Simulation summary

(32-51) twin in hcp Zr | RPBE (remark: the same calculation in r2SCAN missed its lab check; may depend on the cell's size) | grain boundary energy 0.595 J/m²
Σ59 (553)[1-10] symmetric tilt grain boundary in rock-salt TiN | PBEsol (remark: not checked against measurements) | grain boundary energy 2.539 J/m²
the (40-43) twin boundary in WC-type TaN | RPBE (remark: not checked against measurements; a lower structure may exist) | grain boundary energy 2.288 J/m²